First-principles data

MnFe$_4$Co$_2$ (Fmm2), ruthenium at the iron position (next to 6 Fe and 2 Mn), 25% Ru doping
functional: DFT (r2SCAN)
remark: doubtful: it relaxed to a cell whose proportions differ from the given one's by over 8%
density of states within about 0.4 eV of the Fermi level: 0.748 states/eV per atom
spin polarisation near the Fermi level: -13.46 %
net spin moment of the cell: 15.78 μB
largest spin moment on one atom: 3.319 μB

Nb8V2Mo (C2/m)
functional: vdW-DF3-opt2
density of states within about 0.4 eV of the Fermi level: 1.312 states/eV per atom

Sc$_5$Pd$_4$Si$_6$ (Immm), silver at the palladium position, 25% Ag doping
functional: hybrid DFT (HSE06)
remark: doubtful: the average over energy may be far from the value at the Fermi level itself, and can even change the other way
density of states within about 0.4 eV of the Fermi level: 0.243 states/eV per atom

CaCu$_2$Ga$_3$ (P6/mmm), neutral gallium antisite on the copper site, 36-atom simulation cell
functional: hybrid DFT (HSE06)
density of states within about 0.4 eV of the Fermi level: 0.202 states/eV per atom

D022 TaAl3 (I4/mmm), Nb substituting for Al (site 1 of 2), 1 in 27
functional: hybrid DFT (HSE06)
density of states within about 0.4 eV of the Fermi level: 0.179 states/eV per atom

MgV2Pd9 (P4/mmm), neutral Pd-on-V antisite, 48-atom cell
functional: DFT (r2SCAN)
remark: doubtful
density of states within about 0.4 eV of the Fermi level: 0.897 states/eV per atom
spin polarisation near the Fermi level: 20.70 %
net spin moment of the cell: 6.18 μB
largest spin moment on one atom: 1.826 μB

VMnGa (I4mm), neutral V-on-Ga antisite, 27-atom cell
functional: r²SCAN+SOC
density of states within about 0.4 eV of the Fermi level: 0.676 states/eV per atom

Pb$_2$FeNbO$_6$ (Amm2), neutral oxygen monovacancy (next to 2 Fe), 30-atom simulation cell
functional: DFT-PBEsol
remark: not the ground state
density of states within about 0.4 eV of the Fermi level: 0.288 states/eV per atom
spin polarisation near the Fermi level: -62.19 %
largest spin moment on one atom: 3.364 μB

cubic Laves phase NbCr$_2$, nickel at the niobium position, 1 out of 8
functional: SOGGA
density of states within about 0.4 eV of the Fermi level: 1.034 states/eV per atom

TiTaAlC (P-6m2), Mn substituting for Ti, 1 in 8
functional: hybrid DFT (HSE06)
density of states within about 0.4 eV of the Fermi level: 0.247 states/eV per atom
spin polarisation near the Fermi level: 4.57 %
net spin moment of the cell: 3.537 μB
largest spin moment on one atom: 3.751 μB

MnCu$_3$Al$_4$ (P4/mmm), neutral manganese antisite on the copper site (next to 8 Al and 6 Cu), 32-atom simulation cell
functional: DFT (r2SCAN)
density of states within about 0.4 eV of the Fermi level: 0.296 states/eV per atom
spin polarisation near the Fermi level: -24.49 %
net spin moment of the cell: 13.5 μB
largest spin moment on one atom: 3.163 μB

VIr6Rh (P4/mmm), Fe substituting for Ir (next to 8 Ir and 4 Rh), 1 in 24
functional: HISS
density of states within about 0.4 eV of the Fermi level: 0.535 states/eV per atom
spin polarisation near the Fermi level: 2.92 %
net spin moment of the cell: 4.859 μB
largest spin moment on one atom: 3.788 μB

Zr3AlO (Cmcm), neutral H interstitial, 30-atom cell
functional: DFT (r2SCAN)
density of states within about 0.4 eV of the Fermi level: 0.523 states/eV per atom

Hf$_3$Ti$_4$C$_2$N$_5$ (R3m)
functional: HSE12
density of states within about 0.4 eV of the Fermi level: 0.235 states/eV per atom

CaF2-type platinum dialuminide, magnesium at the platinum position, 1 out of 8
functional: LAK
density of states within about 0.4 eV of the Fermi level: 0.370 states/eV per atom

C15 TiCo$_2$
functional: TASK
density of states within about 0.4 eV of the Fermi level: 1.270 states/eV per atom

Y$_3$SnTe$_2$ (C2/c), selenium at the tellurium position (site 2 of 2), 1 out of 12
functional: hybrid DFT (HSE06)
density of states within about 0.4 eV of the Fermi level: 0.271 states/eV per atom

Nb$_3$Se$_4$ (P6$_3$/m)
functional: DFT (r2SCAN)
density of states within about 0.4 eV of the Fermi level: 0.427 states/eV per atom

ZrCrNi$_4$ (F$\bar{4}$3m)
functional: DFT-PBEsol
remark: not the ground state
density of states within about 0.4 eV of the Fermi level: 1.055 states/eV per atom
spin polarisation near the Fermi level: 11.64 %
largest spin moment on one atom: 3.247 μB

Sr$_2$Pd$_2$In$_3$ (C2/m), cadmium at the indium position (4-fold site), 1 out of 12
functional: DFT (r2SCAN)
density of states within about 0.4 eV of the Fermi level: 0.480 states/eV per atom

BaMgCu$_2$Si$_2$ (P$\bar{3}$m1), zinc at the copper position, 12.5% Zn doping
functional: hybrid DFT (HSE06)
density of states within about 0.4 eV of the Fermi level: 0.358 states/eV per atom

ordered Cu$_7$In$_{0.5}$Ga$_{0.5}$ (P4/mmm)
functional: DFT (r2SCAN)
density of states within about 0.4 eV of the Fermi level: 0.282 states/eV per atom

In$_{12}$Al$_{11}$GeP$_{20}$Sb$_4$ (P3m1)
functional: DFT (r2SCAN)
density of states within about 0.4 eV of the Fermi level: 0.079 states/eV per atom

Zr$_4$GaSnN$_2$ (P$\bar{6}$m2), neutral zirconium self-interstitial, 32-atom simulation cell
functional: DFT (r2SCAN)
density of states within about 0.4 eV of the Fermi level: 0.452 states/eV per atom